Q: What does rev-vdW-DF2 give for CH3C(C)CHC(C)CH3 on Ru(0001) with 3.9 preadsorbed O atoms per nm² (1.02 nm² surface supercell)?
A: The shortest C–Ru bond length between adsorbate and surface is 1.98 Å and the d_max(C-C) within the adsorbate is 1.51 Å.